First-principles data

## SiClN(C(CH3)(NCH(CH3)2))(CH(CH3)2) adsorbed on Ni/Si-terminated NiSi(010) (axes b < a < c)
optB88-vdW//rev-vdW-DF2 results
remark: the same calculation in rev-vdW-DF2 missed its lab check
formation energy (against CH4(g), NH3(g), SiH4(g), HCl(g) and H2(g)): 3.20 eV

## SiC (P63mc), interstitial O at the Si core of the basal 90° Shockley partial, 4H polytype, Burgers vector 1/3⟨1-100⟩, line along ⟨11-20⟩, glide plane (0001), core structure: glide set, with the double-period reconstruction, one defect per 12.3 Å of line
HSE06 on r2SCAN geometries results
remark: the same calculation in r2SCAN missed its lab check in Si
binding energy to the dislocation (positive if they attract, charge 0): 3.31 eV

## hydrogen interstitial (H_i) in amorphous In-Sc oxide with In:Sc = 5:1, mean across sites
HISS + transition-state theory with r2SCAN prefactors results
remark: a learned potential made the glass; not checked against measurements; in r2SCAN it would probably ionise first at some sites
log10 of the lowest-barrier hop's rate per second (charge -1, H moves among the metals, at 100 °C): 2.1
log10 of the lowest-barrier hop's rate per second (charge -1, H moves among the metals, at 250 °C): 5.3
log10 of the lowest-barrier hop's rate per second (charge -1, H moves among the metals, at 400 °C): 7.0

## β-silicon nitride, pair made of a missing N atom and Hf incorporated on the Si sublattice, charge 0, spin 1/2, on the N site with 3 Si at a mean 1.73 Å, about Cs symmetry, nucleus: Si with 3 N at 1.72 to 1.79 Å, 2.66 Å from the atom with the most spin
DFT-HSE06 results
remark: the isotropic part lacks core polarization
isotropic ²⁹Si hyperfine coupling a: -316 MHz
axial ²⁹Si hyperfine coupling b (A∥ = a + 2b): -25.1 MHz

## hydroxylated MgO(111), with 13.1 bridging OH per nm², after replacing 6.6 OH per nm² by Br, 0.92 nm² cell
r2SCAN+rVV10 results
remark: a rebuilt layer, which a real surface needn't reach
mean Bader charge (added Br bonded to 1 Mg): -0.81 e
mean Br-Mg bond length (added Br bonded to 1 Mg): 2.418 Å

## Si3Ge (P-4m2) with Tl on 2.08% of the Si sites (7.5×10²⁰ cm⁻³), ordered alloy, periodic array of neutral dopants, site beside 2 Si and 2 Ge, at the undoped r2SCAN lattice, site symmetry mm2, no spin-orbit coupling
DFT-r2SCAN results
remark: not checked against measurements; another form is close in energy, and other methods may prefer it
Fermi level below the valence band edge (undoped host with as many holes in jellium): 0.284 eV

## Mn substituting for Co at the coincidence interface of Si-terminated CoSi2(111) with Ta-terminated WC-type TaN(0001), on the most strongly compressed Co site, 0.86 nm²/solute, 7:12 matched surface cells, rotated 10.9°, TaN strained by -2.2%/-2.2%
DFT-r2SCAN results
remark: not checked against measurements; an idealized interface, with no sites tried inside the TaN
segregation energy from a substitutional site in bulk CoSi2 (negative if bound): -0.08 eV

## antiferrodistortive strontium titanate, vanadium incorporated on the Ti sublattice, charge -1, spin 1, about C1 symmetry, nucleus: Ti with 6 O at 1.84 to 2.04 Å, 3.85 Å from the atom with the most spin
PBEsol on HSE06 geometries results
remark: hardly checked against measurements for such a metal; some of the distortion may be the host's own
isotropic ⁴⁷Ti hyperfine coupling a: 2.12 MHz
axial ⁴⁷Ti hyperfine coupling b (A∥ = a + 2b): -0.29 MHz

## single W adatom at an A step (with a square microfacet) of Re(0001)
r2SCAN+rVV10 results
remark: this method missed its lab check on metal adatoms
adsorption energy at the step's foot, from the free atom (negative if bound): -7.885 eV

## monoclinic ZrO2 (P21/c), Ge on Zr's site next to Sc on Zr's site, charge 0, spin 1/2, about C1 symmetry, nucleus: Zr with 7 O at 2.04 to 2.33 Å, 2.17 Å from the atom with the most spin
r2SCAN on HSE06 geometries results
remark: a lower, rearranged state exists; the isotropic part lacks core polarization; in a test radical the isotropic part was over 25% off the all-electron value
axial ⁹¹Zr hyperfine coupling b (A∥ = a + 2b): -0.76 MHz

## hydroxylated cubic bixbyite In2O3(111) (3.4 bridging OH/nm²), surface O atom (bonded to 2 In, and to Hf of the adsorbate; 0.8 Å below the adsorbate-free surface's top heavy atom) beside reacted HfCl4 (split into Cl3Hf (on In and O) and Cl (on In)), coverage = 0.56/nm2
r2SCAN on r2SCAN+rVV10 geometries results
remark: other products may be lower
Bader charge of O (ground state): -1.29 e
Bader charge of O (with the core hole, counting its charge): -0.81 e

## Y-doped rocksalt ZnO with Y on 12.5% of cation sites and charge-compensating cation vacancies on 6.25%, 0 GPa, Zn39Y6O48 quasirandom supercell, single configuration
r2SCAN+rVV10 results
mean Bader charge of Zn: 1.32 e
mean Bader charge of Y: 2.19 e
mean Bader charge of O: -1.35 e

## N_S-doped HfS2 (P-3m1) at 1.04% site fraction, 3.1×10²⁰ N/cm³, regular array of neutral impurities in a bulk layered crystal clamped at its undoped r2SCAN+rVV10 lattice
r2SCAN on r2SCAN+rVV10 geometries results
remark: the same calculation in HSE06 missed its lab check
change from spin-orbit coupling in the optical effective mass (undoped host with as many holes in rigid bands): 3 %

## parallel bilayer of CdI2-type ZnBr2 in AbC AbC stacking, atomic planes listed from the bottom, A/B/C for anions and a/b/c for cations
DFT (LDA) results
remark: not checked against measurements
interlayer spacing between the facing atomic planes: 3.140 Å
interlayer shear mode of rigid layers: 14.0 cm-1
interlayer breathing mode of rigid layers: 28.4 cm-1

## Ge-Si bond oxidation by H2O2 + HF in water (SiGe, cluster model Ge(SiH3)2(OH)-SiH3), microsolvated by 3 additional waters, 1 M etchant with its components preassociated, oxidation via a stepwise route
PBE0-D3(BJ)/SMD//B3LYP-D4 results
remark: this method missed its lab check
Gibbs energy of the product complex relative to the separated reactants (25 °C): -413.2 kJ/mol

## reaction Ta(CH3C(CH2)(CH3)N)(N(CH3)2)3* → Ta(N(CH3)2)3* + CH3C(CH2)(CH3)N* on N-terminated ε-TaN(10-11)
RPBE//rev-vdW-DF2 results
remark: this method puts whole depositions too far uphill
reaction energy (each species adsorbed separately): -1.09 eV